Calculated properties

r2SCAN+U predicts that Mn2O8PaY (No. 5) has a nearest-neighbour Mn–O distance of 1.86 Å, a nearest-neighbour Pa–O distance of 2.10 Å and a nearest-neighbour Y–O distance of 2.21 Å.
r2SCAN gives MoMnRh14 (P4/mmm) a V/N of 13.8 Å³ per atom.
r2SCAN+U+rVV10 shifted to the HSE06 gap gives Na2Mn2(C2O4)3·2H2O (P21/c) a n(589 nm) at 9° from c of 1.51, a RI at 589 nm (along b) of 1.63 and a n (λ = 589 nm, E nearly ⊥ bc) of 1.65.
r2SCAN gives Ge3PPt4Sr2 (No. 115) a V/N of 19.4 Å³ per atom.